monoclinic Sm2RhSi2 in C2/m, no. 12 was studied in r2SCAN meta-GGA (remark: 4f moments left out), where its net magnetic moment μ equals 0.13 μ_B/atom.

orthorhombic Rb2PdTe2 in Immm, no. 71 was studied in r2SCAN+rVV10, where its net magnetic moment μ equals 0.00 μ_B/atom.

6R-tantalum(IV) selenide was studied in r2SCAN+rVV10, where its net magnetic moment μ equals 0.12 μ_B/atom.

cubic Ba2ZrTiO6 in Fm-3m, no. 225 was studied in r2SCAN meta-GGA, where its net magnetic moment μ equals 0.00 μ_B/atom.

orthorhombic AcGaGe in Imma, no. 74 was studied in GGA-PBEsol, where its net magnetic moment μ equals 0.00 μ_B/atom.

Li2TlCl3 in Immm was studied in r2SCAN+rVV10, where its net magnetic moment μ equals 0.00 μ_B/atom.

Within r2SCAN meta-GGA, tetragonal Pr2FeCoSi6 in P4mm, no. 99 (remark: 4f moments left out) is found to have a net magnetic moment μ of 0.00 μ_B/atom.

monoclinic Cs3NbO4 in P21/m, no. 11 was studied in r2SCAN meta-GGA, where its net magnetic moment μ equals 0.00 μ_B/atom.

MgAl6SiC4O4 in F-43m was studied in r2SCAN meta-GGA, where its net magnetic moment μ equals 0.00 μ_B/atom.

Within r2SCAN meta-GGA, trigonal BiIn11Ge12O42 in P-3m1, no. 164 is found to have a net magnetic moment μ of 0.00 μ_B/atom.

Within r2SCAN+rVV10, monoclinic Y2CuO2Br3 in P21/m, no. 11 is found to have a net magnetic moment μ of 0.00 μ_B/atom.

trigonal Y2UO6 in P-3m1, no. 164 was studied in r2SCAN meta-GGA, where its net magnetic moment μ equals 0.00 μ_B/atom.

Within GGA-PBEsol, tetragonal HoPtCuSi2 in P4/nmm, no. 129 (remark: 4f moments left out) is found to have a net magnetic moment μ of 0.00 μ_B/atom.

Within r2SCAN meta-GGA, cubic RaPdP in P213, no. 198 is found to have a net magnetic moment μ of 0.00 μ_B/atom.

Within r2SCAN meta-GGA, cubic Laves phase ThIr2 is found to have a net magnetic moment μ of 0.00 μ_B/atom.

orthorhombic Zr2TaNb in Immm, no. 71 was studied in r2SCAN+rVV10, where its net magnetic moment μ equals 0.00 μ_B/atom.

Within r2SCAN+rVV10, monoclinic KTlF2 in P21/c, no. 14 is found to have a net magnetic moment μ of 0.00 μ_B/atom.

Within GGA-PBE, rhombohedral ScNbN2 in R-3m, no. 166 is found to have a net magnetic moment μ of 0.00 μ_B/atom.

Within r2SCAN+rVV10, orthorhombic BaIn2O4 in Pnma, no. 62 is found to have a net magnetic moment μ of 0.00 μ_B/atom.

SrSc4Au4 in P4/nmm was studied in r2SCAN meta-GGA, where its net magnetic moment μ equals 0.00 μ_B/atom.

Within r2SCAN meta-GGA, xenotime YPO4 in I41/amd is found to have a net magnetic moment μ of 0.00 μ_B/atom.

LiSi5BO12 in P1 was studied in r2SCAN meta-GGA, where its net magnetic moment μ equals 0.00 μ_B/atom.

Nowotny chimney-ladder Rh17Ge22 was studied in r2SCAN meta-GGA, where its net magnetic moment μ equals 0.00 μ_B/atom.

Within r2SCAN+rVV10, Cs2AgSbF6 in R3m is found to have a net magnetic moment μ of 0.00 μ_B/atom.